DFT results

VCr7 in I4/mmm, (100) surface, 4.0 Å film
functional: r²SCAN+rVV10
D(E) averaged from about 0.2 eV below to about 0.2 eV above EF: 1.230 states/eV per atom

FeRu₂Nb in P4/mmm, no. 123, (110)-oriented surface, film thickness 6.6 Å
functional: LDA (VWN)
D(E) averaged from about 0.2 eV below to about 0.2 eV above EF: 1.094 states/eV per atom
spin polarisation of the electronic states near the Fermi level: -4.91 %
maximum spin magnetic moment on a single atom: 2.808 Bohr magnetons

NiScMg in P6̄2m, no. 189, (101̄0)-oriented surface, film thickness 18.2 Å
functional: DFT-LDA
D(E) averaged from about 0.2 eV below to about 0.2 eV above EF: 0.860 states/eV per atom

ZnAgTe₂ in I4̄2d, no. 122, (110)-oriented surface, film thickness 6.6 Å
functional: vdW-DF2
D(E) averaged from about 0.2 eV below to about 0.2 eV above EF: 1.081 states/eV per atom

RhSr₆Sb₂, (10-10) film, slab thickness of about 8 Å, indexed in the ordered cell, Sr atoms nearest the surface replaced with Ba
functional: r²SCAN
D(E) averaged from about 0.2 eV below to about 0.2 eV above EF: 0.606 states/eV per atom

Al₃PdIr₂Zr₃, (10-10) film, slab thickness of about 12 Å, indexed in the ordered cell, Zr atoms nearest the surface replaced with Ta
functional: DFT-LDA
D(E) averaged from about 0.2 eV below to about 0.2 eV above EF: 0.671 states/eV per atom

CoIr₃ in I4/mmm, no. 139, (100)-oriented surface, film thickness 5.6 Å
functional: HSE
remark: doubtful
D(E) averaged from about 0.2 eV below to about 0.2 eV above EF: 0.629 states/eV per atom

Mo₂W₂Ta₃ in P1̄, no. 2, (010)-oriented surface, film thickness 11.9 Å
functional: rev-vdW-DF2
D(E) averaged from about 0.2 eV below to about 0.2 eV above EF: 0.803 states/eV per atom

La4Pd2Ag5 in P2/m, (100) surface, 7.4 Å film
functional: GGA-PBEsol
D(E) averaged from about 0.2 eV below to about 0.2 eV above EF: 0.722 states/eV per atom

WGe₂ (tungsten digermanide) in I4/mmm, no. 139, (101)-oriented surface, film thickness 15.3 Å
functional: HSE
D(E) averaged from about 0.2 eV below to about 0.2 eV above EF: 0.321 states/eV per atom

AlZnPdBa in R3m, no. 160, (112̄0)-oriented surface, film thickness 4.4 Å
functional: DFT-LDA
D(E) averaged from about 0.2 eV below to about 0.2 eV above EF: 0.753 states/eV per atom

Zn₄Ag₄Ba in I4/m, no. 87
functional: SG4
D(E) averaged from about 0.2 eV below to about 0.2 eV above EF: 0.376 states/eV per atom

Co₂CaBP in I4mm, no. 107, (100)-oriented surface, film thickness 5.4 Å
functional: HSE12s
D(E) averaged from about 0.2 eV below to about 0.2 eV above EF: 0.341 states/eV per atom

Ni₂ZrLaGe₂ in P3̄m1, no. 164, (112̄0)-oriented surface, film thickness 8.3 Å
functional: HISS
D(E) averaged from about 0.2 eV below to about 0.2 eV above EF: 0.252 states/eV per atom

NiRuMo in P2₁/m, no. 11, (010)-oriented surface, film thickness 8.4 Å
functional: r²SCAN
D(E) averaged from about 0.2 eV below to about 0.2 eV above EF: 1.058 states/eV per atom

GaRh₂Ta in P4/mmm, no. 123
functional: r²SCAN
D(E) averaged from about 0.2 eV below to about 0.2 eV above EF: 0.448 states/eV per atom
Fermi velocity averaged over the Fermi surface: 6.386 10⁵ m/s

perovskite VYbO₃, (001)-oriented surface, film thickness 10.3 Å
functional: r²SCAN
D(E) averaged from about 0.2 eV below to about 0.2 eV above EF: 0.976 states/eV per atom

Al₂Ga₂Yb in I4/mmm, no. 139, (100)-oriented surface, film thickness 4.1 Å
functional: TM
remark: doubtful: the cell isn't fully relaxed
D(E) averaged from about 0.2 eV below to about 0.2 eV above EF: 0.497 states/eV per atom

Au₆GeBi₂ in P3̄m1, no. 164, (0001)-oriented surface, film thickness 17.4 Å
functional: DFT-LDA
D(E) averaged from about 0.2 eV below to about 0.2 eV above EF: 0.365 states/eV per atom

Sn₃Pd₂Sr₃ in C2/m, no. 12, (010)-oriented surface, film thickness 4.7 Å
functional: GGA-PBEsol
remark: doubtful
D(E) averaged from about 0.2 eV below to about 0.2 eV above EF: 0.468 states/eV per atom

MoRu3Si2, (110) film, about 8 Å thick (on the ordered crystal's own axes), with Pt for the outermost Ru
functional: HSE
D(E) averaged from about 0.2 eV below to about 0.2 eV above EF: 0.321 states/eV per atom

SnAgSc in P6̄m2, no. 187, (112̄0)-oriented surface, film thickness 7.0 Å
functional: WC
D(E) averaged from about 0.2 eV below to about 0.2 eV above EF: 0.800 states/eV per atom

In₂Ag₃Au₈ in Cmmm, no. 65, (110)-oriented surface, film thickness 14.0 Å
functional: HSE
remark: doubtful
D(E) averaged from about 0.2 eV below to about 0.2 eV above EF: 0.261 states/eV per atom

AgMgBa in I4/mmm, no. 139, (100)-oriented surface, film thickness 7.1 Å
functional: GGA-PBEsol
D(E) averaged from about 0.2 eV below to about 0.2 eV above EF: 0.698 states/eV per atom